Calculated properties

single gas-phase pair of neutral Ni and Tl atoms, lowest electronic state found by scalar-relativistic r²SCAN → ε_HOMO(R = 0.35 Å) -3.63 eV, ε_HOMO(R = 0.4 Å) -3.56 eV, ε_HOMO(R = 0.45 Å) -3.65 eV, ε_HOMO(R = 0.5 Å) -3.36 eV, ε_HOMO(R = 0.6 Å) -3.55 eV, ε_HOMO(R = 0.7 Å) -4.34 eV
single gas-phase pair of neutral F and Ta atoms, lowest electronic state found by scalar-relativistic r²SCAN → ε_HOMO(R = 0.2 Å) -3.82 eV, ε_HOMO(R = 0.25 Å) -3.75 eV, ε_HOMO(R = 0.3 Å) -4.02 eV, ε_HOMO(R = 0.35 Å) -4.95 eV, ε_HOMO(R = 0.4 Å) -5.40 eV, ε_HOMO(R = 0.45 Å) -5.50 eV
an isolated pair of neutral Mg and Fe atoms, lowest electronic state found by scalar-relativistic r²SCAN → ε_HOMO(R = 1 Å) -3.01 eV, ε_HOMO(R = 1.1 Å) -3.12 eV, ε_HOMO(R = 1.2 Å) -3.47 eV, ε_HOMO(R = 1.3 Å) -3.09 eV, ε_HOMO(R = 1.4 Å) -2.80 eV, ε_HOMO(R = 1.5 Å) -3.70 eV
an isolated pair of neutral Rh and Pd atoms, lowest electronic state found by scalar-relativistic r²SCAN → ε_HOMO(R = 0.8 Å) -4.73 eV, ε_HOMO(R = 0.9 Å) -4.98 eV, ε_HOMO(R = 1 Å) -5.21 eV, ε_HOMO(R = 1.1 Å) -5.24 eV, ε_HOMO(R = 1.2 Å) -4.53 eV, ε_HOMO(R = 1.3 Å) -4.38 eV
an isolated pair of neutral Ru and Bi atoms, lowest electronic state found by scalar-relativistic r²SCAN → ε_HOMO(R = 0.4 Å) -4.84 eV, ε_HOMO(R = 0.45 Å) -4.55 eV, ε_HOMO(R = 0.5 Å) -3.91 eV, ε_HOMO(R = 0.6 Å) -4.15 eV, ε_HOMO(R = 0.7 Å) -2.32 eV, ε_HOMO(R = 0.8 Å) -3.04 eV
single gas-phase pair of neutral S and Fe atoms, lowest electronic state found by scalar-relativistic r²SCAN → ε_HOMO(R = 0.2 Å) -6.16 eV, ε_HOMO(R = 0.25 Å) -4.52 eV, ε_HOMO(R = 0.3 Å) -4.02 eV, ε_HOMO(R = 0.35 Å) -2.88 eV, ε_HOMO(R = 0.4 Å) -4.76 eV, ε_HOMO(R = 0.45 Å) -3.54 eV
an isolated pair of neutral Kr and Sr atoms, lowest electronic state found by scalar-relativistic r²SCAN → ε_HOMO(R = 3.5 Å) -3.35 eV, ε_HOMO(R = 3.75 Å) -3.41 eV, ε_HOMO(R = 4 Å) -3.46 eV
an isolated pair of neutral Ti and Tc atoms, lowest electronic state found by scalar-relativistic r²SCAN → ε_HOMO(R = 1.2 Å) -2.98 eV, ε_HOMO(R = 1.3 Å) -3.09 eV, ε_HOMO(R = 1.4 Å) -3.26 eV, ε_HOMO(R = 1.5 Å) -3.46 eV, ε_HOMO(R = 1.6 Å) -3.68 eV, ε_HOMO(R = 1.8 Å) -4.26 eV
single gas-phase pair of neutral Be and Ru atoms, lowest electronic state found by scalar-relativistic r²SCAN → ε_HOMO(R = 0.9 Å) -3.93 eV, ε_HOMO(R = 1 Å) -3.73 eV, ε_HOMO(R = 1.1 Å) -4.74 eV, ε_HOMO(R = 1.2 Å) -4.98 eV, ε_HOMO(R = 1.3 Å) -5.18 eV, ε_HOMO(R = 1.4 Å) -5.17 eV
single gas-phase pair of neutral He and Pt atoms, lowest electronic state found by scalar-relativistic r²SCAN → ε_HOMO(R = 0.35 Å) -6.97 eV, ε_HOMO(R = 0.4 Å) -7.01 eV, ε_HOMO(R = 0.45 Å) -7.03 eV, ε_HOMO(R = 0.5 Å) -7.05 eV, ε_HOMO(R = 0.6 Å) -6.94 eV, ε_HOMO(R = 0.7 Å) -6.70 eV
isolated neutral Ni atom, lowest spin-unrestricted state found by scalar-relativistic r²SCAN (remark: depends on how its open shell is filled) → highest occupied orbital energy -5.01 eV
single gas-phase pair of neutral Br and Sb atoms, lowest electronic state found by scalar-relativistic r²SCAN → ε_HOMO(R = 1.3 Å) -3.76 eV, ε_HOMO(R = 1.4 Å) -3.86 eV, ε_HOMO(R = 1.5 Å) -3.97 eV, ε_HOMO(R = 1.6 Å) -4.10 eV, ε_HOMO(R = 1.8 Å) -4.42 eV, ε_HOMO(R = 2 Å) -4.77 eV
single gas-phase pair of neutral Se and Hg atoms, lowest electronic state found by scalar-relativistic r²SCAN → ε_HOMO(R = 2.4 Å) -5.60 eV
single gas-phase pair of neutral Cr and Co atoms, lowest electronic state found by scalar-relativistic r²SCAN → ε_HOMO(R = 0.5 Å) -4.14 eV, ε_HOMO(R = 0.6 Å) -4.32 eV, ε_HOMO(R = 0.7 Å) -4.18 eV, ε_HOMO(R = 0.8 Å) -3.16 eV, ε_HOMO(R = 0.9 Å) -3.40 eV, ε_HOMO(R = 1 Å) -3.40 eV
single gas-phase pair of neutral Ca and Nb atoms, lowest electronic state found by scalar-relativistic r²SCAN → ε_HOMO(R = 2 Å) -3.51 eV, ε_HOMO(R = 2.2 Å) -3.46 eV, ε_HOMO(R = 2.4 Å) -3.47 eV
an isolated pair of neutral Cu and Ir atoms, lowest electronic state found by scalar-relativistic r²SCAN → ε_HOMO(R = 0.35 Å) -5.58 eV, ε_HOMO(R = 0.4 Å) -5.47 eV, ε_HOMO(R = 0.45 Å) -5.42 eV, ε_HOMO(R = 0.5 Å) -5.28 eV, ε_HOMO(R = 0.6 Å) -5.70 eV, ε_HOMO(R = 0.7 Å) -5.15 eV
an isolated pair of neutral B and Nb atoms, lowest electronic state found by scalar-relativistic r²SCAN → ε_HOMO(R = 0.125 Å) -4.52 eV, ε_HOMO(R = 0.15 Å) -4.59 eV, ε_HOMO(R = 0.2 Å) -4.70 eV, ε_HOMO(R = 0.25 Å) -4.27 eV, ε_HOMO(R = 0.3 Å) -4.15 eV, ε_HOMO(R = 0.35 Å) -4.07 eV
single gas-phase pair of neutral Na and Y atoms, lowest electronic state found by scalar-relativistic r²SCAN → ε_HOMO(R = 1.1 Å) -3.28 eV, ε_HOMO(R = 1.2 Å) -2.95 eV, ε_HOMO(R = 1.3 Å) -2.76 eV, ε_HOMO(R = 1.4 Å) -2.69 eV, ε_HOMO(R = 1.5 Å) -2.83 eV, ε_HOMO(R = 1.6 Å) -3.01 eV
single gas-phase pair of neutral He and Cs atoms, lowest electronic state found by scalar-relativistic r²SCAN → ε_HOMO(R = 2.4 Å) -2.18 eV, ε_HOMO(R = 2.6 Å) -2.19 eV, ε_HOMO(R = 2.8 Å) -2.20 eV, ε_HOMO(R = 3 Å) -2.21 eV, ε_HOMO(R = 3.25 Å) -2.23 eV, ε_HOMO(R = 3.5 Å) -2.24 eV
single gas-phase pair of neutral K and Mo atoms, lowest electronic state found by scalar-relativistic r²SCAN → ε_HOMO(R = 2 Å) -3.40 eV, ε_HOMO(R = 2.2 Å) -3.13 eV, ε_HOMO(R = 2.4 Å) -3.03 eV, ε_HOMO(R = 2.6 Å) -2.98 eV, ε_HOMO(R = 2.8 Å) -2.94 eV, ε_HOMO(R = 3 Å) -2.93 eV
single gas-phase pair of neutral S and V atoms, lowest electronic state found by scalar-relativistic r²SCAN → ε_HOMO(R = 1.1 Å) -3.98 eV, ε_HOMO(R = 1.2 Å) -3.30 eV, ε_HOMO(R = 1.3 Å) -3.37 eV, ε_HOMO(R = 1.4 Å) -3.37 eV, ε_HOMO(R = 1.5 Å) -3.50 eV, ε_HOMO(R = 1.6 Å) -3.70 eV
single gas-phase pair of neutral P and In atoms, lowest electronic state found by scalar-relativistic r²SCAN → ε_HOMO(R = 0.6 Å) -2.49 eV, ε_HOMO(R = 0.7 Å) -4.75 eV, ε_HOMO(R = 0.8 Å) -6.94 eV, ε_HOMO(R = 0.9 Å) -7.46 eV, ε_HOMO(R = 1 Å) -7.32 eV, ε_HOMO(R = 1.1 Å) -7.07 eV
single gas-phase pair of neutral Ni and Cd atoms, lowest electronic state found by scalar-relativistic r²SCAN → ε_HOMO(R = 0.7 Å) -5.02 eV, ε_HOMO(R = 0.8 Å) -4.88 eV, ε_HOMO(R = 0.9 Å) -4.87 eV, ε_HOMO(R = 1 Å) -4.94 eV, ε_HOMO(R = 1.1 Å) -4.55 eV, ε_HOMO(R = 1.2 Å) -4.13 eV
single gas-phase pair of neutral H and La atoms, lowest electronic state found by scalar-relativistic r²SCAN → ε_HOMO(R = 0.6 Å) -3.20 eV, ε_HOMO(R = 0.7 Å) -3.31 eV, ε_HOMO(R = 0.8 Å) -3.45 eV, ε_HOMO(R = 0.9 Å) -3.50 eV, ε_HOMO(R = 1 Å) -3.53 eV, ε_HOMO(R = 1.1 Å) -3.52 eV